Simulation summary

Calculations on K2VNbO6 [Fm-3m] with DFT-PBEsol yield a ΔH_f of -2.43 eV per atom.
Calculations on Co₂Fe₃Pt₃ [P-4m2] with DFT (LDA) (remark: doubtful: it includes the strain energy of another functional's geometry) yield a ΔH_f of -0.04 eV per atom.
With DFT-PBEsol, we obtain for SrCdF4 [P4/mmm] a ΔH_f of -3.02 eV per atom.
With SevenNet-l3i5 (machine-learned potential), we obtain for Pb2Bi2Te5 [Cm] a ΔH_f of -0.27 eV per atom. Experimentally, Pb2Bi2Te5 (P-3m1) has a formation enthalpy of -225 kJ/mol.
With DFT-PBEsol, we obtain for Mn2NiCdSb2 [R3m] a ΔH_f of 0.19 eV per atom.
With DFT-PBEsol, we obtain for Cs2AuInI6 [P4/mmm] (remark: doubtful: it includes the strain energy of another functional's geometry) a ΔH_f of -1.01 eV per atom.
With DFT (LDA), we obtain for Sn₂PbBaO₆ [P4/mmm] a ΔH_f of -2.15 eV per atom.
Calculations on Tl₂BiAsSnS₆ [P3] with SevenNet-l3i5 (machine-learned potential) yield a ΔH_f of -0.33 eV per atom.
Calculations on BaSrNb2O6 [Fm-3m] with MACE-MPA-0 (machine-learned potential) yield a ΔH_f of -2.91 eV per atom.
With DFT-PBEsol, we obtain for VPdGeSi [Pm] a ΔH_f of -0.38 eV per atom.
With DFT (r2SCAN), we obtain for GeBi₂Te₄ [R3m] (remark: doubtful: it includes the strain energy of another functional's geometry) a ΔH_f of -0.18 eV per atom. Experimentally, GeBi2Te4 (R-3m) has a formation enthalpy of -114 kJ/mol.
With RPBE, we obtain for ZnTe (zinc telluride) [P6₃mc] (initial space group P63mc, form 2) (remark: doubtful: it includes the strain energy of another functional's geometry) a ΔH_f of -0.47 eV per atom. Measurements on ZnTe (zincblende, F-43m) find a formation enthalpy of -119.2 kJ/mol, or -0.6177 eV/atom (298 K).
Calculations on In₂Cu₃ScO₆ [C2/m] with DFT (r2SCAN) yield a ΔH_f of -1.73 eV per atom.
With DFT-PBEsol, we obtain for TiZrRuN₃ [P3m1] a ΔH_f of -1.15 eV per atom.
Calculations on Sc₂GaInN₄ [P-42m] with WC yield a ΔH_f of -0.93 eV per atom.
With MACE-MPA-0 (machine-learned potential), we obtain for C₃Si₂ [R3m] a ΔH_f of 0.22 eV per atom.